DFT results

compound; theory; remark; diffusion barrier of the Mg_MoV_Mo pair [eV]
Mg impurity diffusion in bulk bcc-Mo; RPBE; the same calculation in r2SCAN missed its lab check; 1.24